Within scalar-relativistic r2SCAN, the V + As system (two neutral atoms in free space) (lowest electronic state found) is found to have a highest occupied orbital energy (2 Å apart) of -5.00 eV.
Within r2SCAN+rVV10 on rev-vdW-DF2 geometries, isolated Ca atom on substrate-free 1H-TaS2 single layer with a through-thickness S divacancy, one S atom missing from each face at the same lateral site (remark: this method missed its lab check; noisy, as this method makes the sheet falsely magnetic; a lower state that displaces an atom of the sheet isn't counted) is found to have a binding energy (at its deepest site, against the free atom, positive if bound) of 4.85 eV and an energy relative to an adatom on the pristine sheet (at its deepest site) of 0.14 eV.
Within RPBE at r2SCAN's lattice, the silicon-aluminum pair (Si_Hf–Al_Hf) in monoclinic hafnium dioxide (space group P2_1/c, No. 14) (charge -1, C1 symmetry, local vibrational mode: the highest of 3) (remark: its lab check passed, but had no case like this) is found to have a harmonic wavenumber of 867 cm-1.
Within optB88-vdW//rev-vdW-DF2, the surface reaction CH2N_ads → CH2_ads + N_ads on NiAl(110), Al/Ni termination (remark: not checked against measurements) is found to have a reaction energy (each species adsorbed separately) of 0.70 eV.
Within HSE06 on r2SCAN geometries, an O atom (bonded to 1 In, 1 Ga and 1 Zn; to 1 In, 1 Ga and 2 Zn without the defect; 2.41 Å from the defect) at an O vacancy holding one H (charge -1; as H on metal; the missing O was bonded to 1 In, 1 Ga and 2 Zn; nearest metals Ga at 1.7 Å, Zn at 1.9 Å, In at 2.4 Å, Zn at 2.5 Å and Ga at 3.5 Å) in amorphous InGaZnO4 (cooled at 3 K/ps) (remark: such values missed their lab check; a learned potential made the glass; it may ionize in a larger cell; metals trap two of the electrons, and in HSE06 such forms are almost never as stable as charge +1) is found to have a quadrupole coupling C_Q of ¹⁷O of -2.98 MHz.
Within PBEsol on HSE06 geometries, the vacancy-carbon pair (v_O–C_O) in monoclinic hafnium zirconate (space group Pc, No. 7) (polar orthorhombic phase, Hf and Zr in alternate (001) planes, charge +3, spin 1/2, on the O site with 1 Hf and 2 Zr at a mean 2.11 Å and the O site with 2 Hf and 1 Zr at a mean 2.11 Å, about C1 symmetry, nucleus: O with 2 Hf at 2.11 to 2.26 Å and 2 Zr at 2.15 to 2.29 Å, 2.64 Å from the atom with the most spin) is found to have an isotropic ¹⁷O hyperfine coupling a of -11.0 MHz, an axial ¹⁷O hyperfine coupling b (A∥ = a + 2b) of -3.48 MHz, a quadrupole coupling eQVzz/h of ¹⁷O of -1.20 MHz and a net spin on the atom (in its Voronoi cell) of 0.025 electrons.
Within rev-vdW-DF2, the CoO(acac)/Co(0001) adsorption system (acac: acetylacetonate) is found to have a net Bader charge on the adsorbate of -0.85 e, a work function change on adsorption (one adsorbate per 0.85 nm²) of -1.30 eV and a highest harmonic wavenumber of the adsorbate of 3112 cm-1.
Within transition-state theory on PBE0-D3(BJ), the gas-phase reaction CrO2(NMe2)2 → CrO2H(NMe2) + MeN=CH2 (remark: not checked against measurements) is found to have a log10 of the high-pressure rate constant in s⁻¹ (200 °C) of -11.9, a log10 of the high-pressure rate constant in s⁻¹ (300 °C) of -7.5 and a log10 of the high-pressure rate constant in s⁻¹ (400 °C) of -4.4.